r2SCAN predicts that O at an interstitial site in amorphous In-Ga-Zn oxide (In:Ga:Zn = 1:4:1 at. ratio) (at a site where it rests at charge 0 as a peroxide ion, with O bonded to Ga at 2.06 Å, In at 2.26 Å, Zn at 2.29 Å, and O bonded to Ga at 1.97 Å, In at 2.17 Å) (remark: a learned potential made the glass; not checked against measurements, and a related check on crystals missed; a single hole may be bound too weakly; one site in one model) has an effective two-electron correlation energy (U_eff) of -0.94 eV.
r2SCAN gives a Ga vacancy near the interface of SiO2 on the polar faces of GaN (6.0 Å deep in GaN from interface 1, the Ga-polar (0001) face of GaN in contact with SiO2, 4-fold N coordinated) (remark: one site in one model; not converged with the cell's size; an unsure charge correction; the same calculation in HSE06 missed its lab check) a U_eff (q = -1) of 0.38 eV and a U_eff (q = -2) of 0.36 eV.
r2SCAN gives V_N defect in the interface region of Si3N4 on GaN(1-100) (site in the amorphous Si3N4 film, 4.1 Å off interface 2, CN = 3 (Si)) (remark: one site in one model; the same calculation in HSE06 missed its lab check) a U_eff (q = 0) of -0.03 eV.
r²SCAN+rVV10 gives interstitial H near the interface of amorphous SiO2 on monolayer MoS2 (5.1 Å into the amorphous SiO2 from interface 2, bonded to 1 O at charge +1, bonded to 1 Si at charge -1) (remark: one site in one model; its depth differs with its charge; the same calculation in HSE06 missed its lab check) a U_eff (q = 0) of -1.01 eV.
TASK gives an oxygen vacancy close to the interface between amorphous Al2O3 and (-201) β-Ga2O3 (site in the amorphous Al2O3 film, 3.4 Å off interface 1, CN = 3 (Al)) (remark: one site in one model; a lower structure may be missing; the same calculation in HSE06 missed its lab check) a U_eff (q = +1) of -0.55 eV.
HISS predicts that Sb on Si's site near the interface of SiO2 on Si0.75Ge0.25(001) strained to Si (site in the amorphous SiO2 film, 1.7 Å off interface 1, CN = 4 (O)) (remark: one site in one model; includes a wider rearrangement of the stack; the same calculation in HSE06 missed its lab check) has a U_eff (q = 0) of 0.74 eV.
r2SCAN gives a near-interface Si vacancy in HfO2/Si(001) (1.6 Å into the Si from interface 2, the lower (001) face of Si against HfO2, at a site bonded to 4 Si) (remark: one site in one model; a nearby site is lower; a lower state of another sort isn't counted; includes a wider rearrangement of the stack; not converged with the cell's size; a charge may be bound only by the small cell; the same calculation in HSE06 missed its lab check) a U_eff (q = -1) of 0.59 eV.
r2SCAN predicts that C on Si's site near the interface of SiO2 on the polar faces of 4H-SiC (0.9 Å into the amorphous SiO2 from interface 2, the C face, (000-1), of 4H-SiC against SiO2, at a site bonded to 1 C + 3 O) (remark: one site in one model; the same calculation in HSE06 missed its lab check) has a U_eff (q = -1) of -1.06 eV.
HISS predicts that a near-interface Ge vacancy in GeO2/Ge(001) (z = 0.1 Å into a-GeO2 (z = 0 at interface 2), bonding neighbors: 1 Ge, 3 O) (remark: one site in one model; includes a wider rearrangement of the stack; the carrier is trapped on other atoms nearby; not converged with the cell's size; the same calculation in HSE06 missed its lab check) has a U_eff (q = +1) of -0.50 eV.
TASK gives an extra hydrogen atom in an interstitial position near the boundary between Al2O3 (amorphous) and In2O3(001) (bixbyite) (7.3 Å from interface 1 on the bixbyite In2O3 side, q = +1: bonded to 1 O, q = -1: bonded to 2 In) (remark: one site in one model; its depth differs with its charge; the same calculation in HSE06 missed its lab check) a U_eff (q = 0) of -3.21 eV.
HISS gives Si on C's site near the interface of Al2O3 on 4H-SiC(0001) (0.5 Å into the 4H-SiC from interface 2, the C face, (000-1), of 4H-SiC against Al2O3, at a site bonded to 1 O + 3 Si) (remark: one site in one model; involves a charge that breaks a bond of the interface's own; not converged with the cell's size; the same calculation in HSE06 missed its lab check) a U_eff (q = 0) of 1.75 eV and a U_eff (q = -1) of -0.92 eV.
HISS gives extra H atom at an interstitial site near the amorphous La2O3/amorphous SiO2 interface (on the a-La2O3 side, 1.8 Å from interface 2, bonds: 1 O at charge +1, 3 La at charge -1) (remark: one site in one model; includes a wider rearrangement of the stack; the H stays a proton, with its electrons on the stack's own atoms; not converged with the cell's size; the same calculation in HSE06 missed its lab check) a U_eff (q = 0) of -2.25 eV.
HISS predicts that an O vacancy near the interface of amorphous Al2O3 on monolayer MoS2 (3.7 Å into the amorphous Al2O3 from interface 1, at a site bonded to 3 Al) (remark: one site in one model; includes a wider rearrangement of the stack; the defect moves or rebonds away from this site; not converged with the cell's size; a lower structure may be missing; the same calculation in HSE06 missed its lab check) has a U_eff (q = +1) of -1.27 eV.
TASK gives N_O near the a-Al2O3/a-InGa3Zn2O8 interface (z = 1.1 Å into a-InGa3Zn2O8 (z = 0 at interface 1), bonding neighbors: 2 Ga, 1 In) (remark: one site in one model; includes a wider rearrangement of the stack; not converged with the cell's size; the same calculation in HSE06 missed its lab check) a U_eff (q = +2) of 0.11 eV, a U_eff (q = +1) of -0.28 eV and a U_eff (q = 0) of -0.59 eV.
HISS predicts that the H interstitial near the interfaces of a ZrO2/SiO2/Si(001) gate stack (interface 4, a-SiO2 on the lower Si(001) face, 0.3 Å into the SiO2, charge +1: bonded to 1 O, charge -1: bonded to 1 Si) (remark: one site in one model; its depth differs with its charge; the same calculation in HSE06 missed its lab check) has a U_eff (q = 0) of -1.85 eV.
HSE06 predicts that a Ga vacancy near the interface of SiO2 on the polar faces of Al0.25Ga0.75N (3.9 Å inside Al0.25Ga0.75N from its N-polar (000-1) interface with SiO2 (interface 2), bonded to 4 N) (remark: one site in one model; the defect moves or rebonds away from this site; not converged with the cell's size; a broken-symmetry spin state; this method missed its lab check) has a U_eff (q = +2) of 0.86 eV.
HSE06 gives N_Si close to the SiO2–Si(001) interface (1.5 Å from interface 2 into the Si, bonds to 2 O and 2 Si) (remark: one site in one model; a nearby site is lower; a lower state of another sort isn't counted; includes a wider rearrangement of the stack; its rebonding leaves an atom further out short of a bond; this method missed its lab check) a U_eff (q = 0) of 0.46 eV, a U_eff (q = -1) of 3.69 eV and a U_eff (q = -2) of -2.63 eV.
r2SCAN gives extra O atom at an interstitial site near the amorphous ZrO2/amorphous Al2O3 interface (1.5 Å from interface 1 in the amorphous Al2O3 layer, with 1 Al and 3 Zr nearest neighbors at charge +2 versus 3 Al and 1 Zr at charge -2) (remark: one site in one model; the defect moves or rebonds away from this site; its depth differs with its charge; the same calculation in HSE06 missed its lab check) a U_eff (q = +1) of -0.87 eV.
HISS gives As on In's site near the interface of HfO2 on In-terminated InAs(001) (6.7 Å into the InAs from interface 2, the lower cation-terminated (001) face of InAs against HfO2, at a site bonded to 4 As) (remark: one site in one model; the same calculation in HSE06 missed its lab check) a U_eff (q = +1) of 0.29 eV.
HISS predicts that gallium vacancy near the heterointerface of pseudomorphic Al0.25Ga0.75N grown on GaN(0001) (Ga-polar (0001) GaN/Al0.25Ga0.75N interface 1, 1.6 Å into the Al0.25Ga0.75N, site with 4 N bonds) (remark: one site in one model; the same calculation in HSE06 missed its lab check) has a U_eff (q = -1) of 0.51 eV and a U_eff (q = -2) of 0.54 eV.
HSE06 (relaxed in HSE06) predicts that interstitial O in amorphous In-Ga oxide (In:Ga = 3:1) (at a site where it rests at charge 0 as a peroxide ion, with O bonded to In at 2.11 Å, In at 2.13 Å, and O bonded to In at 2.12 Å, Ga at 2.14 Å) (remark: a learned potential made the glass; not checked against measurements, and a related check on crystals missed; one site in one model; includes a lasting rearrangement of the glass) has an effective two-electron correlation energy (U_eff) of -0.43 eV.
HSE06 gives an Al vacancy near the interface of Si3N4 deposited on the polar faces of Al0.25Ga0.75N (site 5.8 Å inside Al0.25Ga0.75N from interface 1, where the metal face (0001) of Al0.25Ga0.75N meets Si3N4, with 4 N nearest neighbours) (remark: one site in one model; the defect moves or rebonds away from this site; this method missed its lab check) a U_eff (q = +3) of 1.16 eV.
DD-PBE0 predicts that interstitial O in amorphous InGaZnO4 of low density (4.75 g/cm³) (at a site where it rests at charge 0 as a peroxide ion, with O bonded to In at 2.17 Å, In at 2.25 Å, and O bonded to Zn at 2.09 Å, In at 2.16 Å) (remark: a learned potential made the glass; not checked against measurements, and a related check on crystals missed; a single hole may be bound too weakly; one site in one model; includes a lasting rearrangement of the glass) has an effective two-electron correlation energy (U_eff) of -1.34 eV.
r2SCAN gives interstitial oxygen near the HfO2/Ge(001) heterointerface (0.5 Å into the Ge from interface 1, the upper (001) face of Ge against HfO2, bonded to 2 Ge at charge +2, bonded to 1 Ge + 1 Hf at charge -2) (remark: one site in one model; includes a wider rearrangement of the stack; the defect moves or rebonds away from this site; not converged with the cell's size; its depth differs with its charge; the same calculation in HSE06 missed its lab check) a U_eff (q = 0) of 1.55 eV and a U_eff (q = -1) of -1.23 eV.